Computed values

Compound  Symmetry  System  Functional  Remark  Result
Si vacancy with added H near the interface of SiO2 on 4H-SiC(11-20)  -  distance 2.3 Å from interface 1 into 4H-SiC  HSE  one site in one model; the defect moves or rebonds away from this site; its rebonding leaves an atom further out short of a bond; the passivant doesn't stay bonded at the defect; its depth differs with its charge; not checked against measurements  passivation reaction energy referenced to H₂ molecules, with the Fermi level at midgap of 4H-SiC (negative = exothermic) -1.17 eV
freestanding (110)-oriented film of rocksalt ZnO (Fm-3m, 10 cation layers thick)  -  2 by 2 cell, each surface having taken up 5 H₂O for every 51 Å²  r²SCAN on r²SCAN+rVV10 geometries  not checked against measurements; some molecules are loosely bound and turn easily; sensitive to the arrangement of H  size of the vacuum-level shift from one face to the other 0.01 eV
an O vacancy near the interface of HfO2 on Ge(001)  -  1.2 Å into the amorphous HfO2 from interface 1, the upper (001) face of Ge against HfO2, total charge +1, reaction: H in the O vacancy → the vacancy + H on a nearby anion  r²SCAN + transition-state theory with a kT/h prefactor  one path at one site in one model; not checked against measurements  decadic logarithm of the forward rate constant in 1/s, corrected for zero-point energy, at 125 °C 10.0; decadic logarithm of the forward rate constant in 1/s, corrected for zero-point energy, at 400 °C 11.4
wurtzite BeO  P63mc  N on O's site next to a vacancy of O, in the lowest form on its migration path  GGA-PBEsol  a rival form or path lies close; not checked against measurements  trace of the relaxation volume tensor for q = -1, EF at the VBM 0.7 Å3; V_rel (q = -1, EF = CBM) -7.0 Å3
HfSiO4  I41/amd  Al on Si's site next to Ti on Hf's site, charge -1, Cs symmetry, local vibrational mode: the highest of 2, in a phonon gap  r²SCAN  -  fraction of the mode's kinetic energy on an O atom 1.73 Å from the defect's Al (larger fraction of 2 such atoms) 0.32; fraction of the mode's kinetic energy on an O atom 1.73 Å from the defect's Al (smaller fraction of 2 such atoms) 0.31; kinetic energy distribution (KED) fraction for the Al atom in the defect 0.20
amorphous AlN  -  reaction Al-N + H2S → Al-SH + H-N of one molecule with one Al-N bond, at one 1.9 Å bond picked as typical, with the attacked Al bonded to 4 N, and the leaving N to 4 Al at angles of 112°, 116° and 121° to the bond  r²SCAN+rVV10  this method missed its lab check on reaction energies; a learned potential made the glass; other bonds change too; the search is unsure in glasses with a metal; the molecule falls apart with no barrier; the attacked bond doesn't fully break  ΔGr (T = 25 °C, pi = 1 bar for every gas) 4.34 eV; ΔGr (T = 400 °C, pi = 1 bar for every gas) 5.04 eV; ΔGr (T = 900 °C, pi = 1 bar for every gas) 5.93 eV
monoclinic hafnium dioxide  -  (Ba_Hf–V_O) defect complex, lowest formation energy configuration for each q  HSE  not checked against measurements  ΔEf (q = -2, EF = E_VBM) at a hydrostatic volume change ΔV/V0 = -1.5% 270 meV; ΔEf (q = -2, EF = E_VBM) at a hydrostatic volume change ΔV/V0 = +1.5% -267 meV; strain-induced shift in formation energy under -2% in-plane biaxial strain on (001), q = -2, EF = E_VBM 771 meV; strain-induced shift in formation energy under +2% in-plane biaxial strain on (001), q = -2, EF = E_VBM -698 meV; formation energy change ΔE_form at the VBM for defect charge -2 (uniaxial stress ∥ [100], -1% strain) 133 meV; formation energy change ΔE_form at the VBM for defect charge -2 (uniaxial stress ∥ [100], +1% strain) -150 meV
amorphous InZnO_x (In/Zn = 2/1)  -  In atom (bonded to 6 O; 3.80 Å from the defect) at an O vacancy holding two H (charge +2; as one H on metal and a hydroxyl; the missing O was bonded to 4 In; nearest metals In at 1.9 Å, In at 2.0 Å, In at 2.4 Å, In at 2.6 Å and In at 3.3 Å)  LAK on r²SCAN geometries  such values missed their lab check, which had only other elements; a learned potential made the glass; includes a lasting rearrangement of the glass; the sign means little, as η is near 1  quadrupole coupling constant C_Q of ¹¹⁵In 194 MHz
cleavage of the Si–Cl bond in the Si(SiH₃)₃–Cl cluster model of halogen-etched silicon by HF₂⁻ in aqueous solution  -  plus 6 explicit H2O, etchant conc. 1 M, proceeding associatively  ωB97M-V/C-PCM//B3LYP-D4  this method missed its lab check; no saddle was found, so a constrained structure stands in for it  relative Gibbs energy of TS1 (Si-F bond forming and H transfer, 25 °C, separated reactants taken as zero) 52.4 kJ mol⁻¹; Gibbs free energy of TS2 (Si–Cl bond cleavage) relative to the separated reactants at 25 °C -5.4 kJ mol⁻¹
zinc-blende GeSi  -  point defect Na_Ge  r²SCAN  -  QTAIM charge of the Na atom with the defect in the 0 charge state 0.80 e
bare W(110)  -  surface W atom (bonded to 10 W, and to Ti of the adsorbate; level with the adsorbate-free surface's top heavy atom; one of 2 alike) beside the adsorbed product of the step TiCl2* → TiCl* + Cl* (earlier: TiCl4 dissociates at its bond to Cl, then the fragment gives Cl to the face), coverage 0.88 per nm²  r²SCAN on r²SCAN+rVV10 geometries  the product may have lower forms  ground-state Bader charge of W -0.22 e; Bader charge on core-ionised W, counting the hole's positive charge -0.84 e
substitutional Ir on Al sites at the IrAl(110)/O-terminated α-quartz SiO₂(0001) coincidence interface  -  10:6 surface-cell coincidence at 0° rotation, SiO₂ strained by 1.4% and -0.6%, one antisite atom per 1.27 nm²  r²SCAN  this method missed its lab check; an idealized interface, with no sites tried inside the SiO2; the partner has distorted; the host has moments that may be an artifact; the conductor would break within itself first; the fracture surfaces are metastable; the bare oxygen-rich face may have a lower form  antisite-induced change in W_sep per atom, Rice–Wang thermodynamic model, antisite on the IrAl fracture surface (negative if embrittling) -0.85 eV; change in W_sep per unit area, antisite on the IrAl side after fracture -0.11 J/m2